DFT results

formula  space group  case  functional  remark  result
ZnAl2O4 spinel  Fd-3m, no. 227  Au dopant on an Al site, 1/16 substitution  mTASK  -  total spin moment per cell 2 μ_B; maximum site-projected spin moment 0.882 μ_B
In6P5As  Pm  Si substituting for P (site 2 of 5), 1 in 10  PBEsol  doubtful  total spin moment per cell 0.165 μ_B; maximum site-projected spin moment 0.028 μ_B
CoPt4  I4/mmm, no. 139  neutral Pt antisite on the Co site, supercell of 25 atoms  r2SCAN  doubtful  total spin moment per cell 14.42 μ_B
CuAlTe2  I-42d, no. 122  Ta dopant on an Al site, 1/8 substitution  r2SCAN  -  total spin moment per cell 2 μ_B; maximum site-projected spin moment 1.306 μ_B
CuIn5S4Se4  P-42m, no. 111  neutral Se antisite on the In site (next to 4 Se), supercell of 28 atoms  r2SCAN  doubtful  total spin moment per cell 0.333 μ_B; maximum site-projected spin moment 0.059 μ_B
MgAgCl3  P2_1/m, no. 11  neutral vacancy on the Ag sublattice, supercell of 40 atoms  BLYP  doubtful: the moment doesn't fit the electron count, so bands are partly filled on this k-mesh  total spin moment per cell 0.614 μ_B; maximum site-projected spin moment 0.050 μ_B
Ba3Ti2SnO9  Cmm2  neutral Ti vacancy, 30-atom cell  r2SCAN+D3(BJ)  -  total spin moment per cell 4 μ_B; maximum site-projected spin moment 0.701 μ_B
InAs  -  Ti dopant on an In site, 1/16 substitution  PBEsol  -  total spin moment per cell 0.926 μ_B; maximum site-projected spin moment 0.690 μ_B